Computed values

compound & symmetry & system & theory & remark & WF [eV] & observed \\
\hline
Ni2GeSi & - & thin (001)-oriented layer, about 12 Å thick (on the ordered crystal's own axes) & DFT (PBEsol) & - & 4.5 & - \\
RuCuBC(010) slab & Amm2 & 3.5 Å film & DFT (PBEsol) & - & 4.8 & - \\
TiCrC2(11-20) slab & R-3m & 4.4 Å film & DFT (PBEsol) & doubtful & 4.3 & - \\
FeNiB2 & Pmn21 & (100) surface, 6.1 Å film & DFT (PBEsol) & doubtful & 5.2 & - \\
L12 Fe3Ga(111) slab & - & 6.2 Å film & DFT (PBEsol) & - & 5.0 & - \\
MnP-type platinum silicide(001) slab & - & 14.8 Å film & DFT (r2SCAN) & - & 4.9 & PtSi (Pnma): work function = 4.97 eV \\
Si3C2Ge & P3m1 & (11-20) surface, 4.9 Å film & DFT (PBEsol) & - & 4.5 & - \\
LaIrGe3 & I4mm & (100) surface, 4.5 Å film & DFT (PBE) & - & 4.2 & - \\
WSeTe & P6_3mc & two-dimensional (2D) nanosheet, 4 layers & vdW-DF-cx & doubtful & 3.4 & - \\
NbSSe & - & two-dimensional (2D) nanosheet & RPBE & doubtful & 5.7 & - \\
TiSn2Se6 & C2/m & sheet, 1 layer & r2SCAN+rVV10 & - & 5.8 & - \\
Nb2As3P(010) slab & Cm & 6.7 Å film & r2SCAN+D3(BJ) & doubtful & 4.6 & - \\
AgCu2Sn(010) slab & P2_1/m & 4.3 Å film & DFT (LDA) & - & 4.8 & - \\
Nb2Mo3 & - & thin (100)-oriented layer, about 13 Å thick ({211} on the underlying cubic axes), with Re for the outermost Mo & DFT (LDA) & - & 4.8 & - \\
fluorite-type CoSi2 & Fm-3m & (111) surface, 15.4 Å film & DFT (LDA) & - & 5.3 & CoSi2 (Fm-3m): work function = 4.4 eV (approximate mid-value of reported values) \\
Sr2CuO3 & Immm & (001) surface, 19.0 Å film & DFT (PBE) & - & 2.2 & - \\